DFT results

According to r2SCAN+rVV10 with HSE06 band edges, C2/m AlWO4(20-1) on P-4m2 AlInP2(100) [zincblende (110)] has a valence band lineup (AlWO$_{4}$ measured from AlInP$_{2}$) of -0.705 eV and a conduction band lineup (AlWO$_{4}$ measured from AlInP$_{2}$) of -0.562 eV.

At the r2SCAN+rVV10 level, a Pm$\bar{3}$m ScPt$_{3}$(100)/F$\bar{4}$3m AlSb(100) stack (remark: this method failed a lab check: work of separation) shows a work of separation of 3.35 J m-2.

According to r2SCAN+rVV10 with HSE06 band edges, Fm$\bar{3}$m AgCl(100) on an I4/mmm Sr$_{3}$Ti$_{2}$O$_{7}$(001) substrate has a valence band lineup (AgCl measured from Sr$_{3}$Ti$_{2}$O$_{7}$) of 0.559 eV and a conduction band lineup (AgCl measured from Sr$_{3}$Ti$_{2}$O$_{7}$) of -0.534 eV.

According to r2SCAN+rVV10, Nb(110) on a spinel-type MgAl$_{2}$O$_{4}$(001) substrate has an interface distance d$_{int}$ of 2.39 Å.

According to r2SCAN, Ta$_{3}$N (P6$_{3}$22, hexagonal) has a V/N of 14.7 Å^3/atom.

According to r2SCAN, the (112) surface of TiRhAs (Pnma) has a vacuum work function of 4.44 eV.

At the r2SCAN+rVV10 level, a P4$_{2}$/mnm IrO$_{2}$(100)/Fm$\bar{3}$m Rh(110) stack, lattice match 2 shows a work of separation of 3.05 J m-2, a closest atomic contact across the interface of 1.96 Å and an interfacial contact potential of 1.55 eV.

At the r2SCAN level, the Re$_{3}$Hf–a-HfO$_{2}$ interface (remark: a learned potential made the glass) shows a separated-electrode WF of 3.71 eV and an unrelaxed work of separation of 3.96 J m-2.

At the HSE06 + SOC level, In0.3125Ga0.6875As/In0.25Al0.75As0.25P0.75 on In0.125Ga0.875As(001) shows a conduction band lineup (In$_{0.25}$Al$_{0.75}$As$_{0.25}$P$_{0.75}$ measured from In$_{0.3125}$Ga$_{0.6875}$As) of 0.336 eV, a valence band lineup (In$_{0.3125}$Ga$_{0.6875}$As measured from In$_{0.25}$Al$_{0.75}$As$_{0.25}$P$_{0.75}$) of 0.717 eV, a computed band gap E$_{g}$ of In$_{0.3125}$Ga$_{0.6875}$As of 0.848 eV and a computed band gap E$_{g}$ of In$_{0.25}$Al$_{0.75}$As$_{0.25}$P$_{0.75}$ of 1.90 eV.

According to r2SCAN+rVV10 with HSE06 band edges, Fm$\bar{3}$m CaF$_{2}$(111) on a Pbam Ca$_{2}$SnO$_{4}$(010) substrate has a valence band lineup (CaF$_{2}$ measured from Ca$_{2}$SnO$_{4}$) of -2.72 eV and a conduction band lineup (CaF$_{2}$ measured from Ca$_{2}$SnO$_{4}$) of 2.30 eV.

According to r2SCAN+rVV10, a Fm$\bar{3}$m Cu(110)/R$\bar{3}$m B$_{6}$P(10$\bar{1}$1) stack has a closest atomic contact across the interface of 2.01 Å and an interface dipole Δ of -1.07 eV.

At the r2SCAN+rVV10 level, a Fm$\bar{3}$m LiCl(100)/Cm AlGa$_{3}$N$_{4}$(010) [wurtzite (11-20)] stack shows a work of separation of 0.638 J m-2, a closest atomic contact across the interface of 1.93 Å and an interface dipole Δ of -0.465 eV.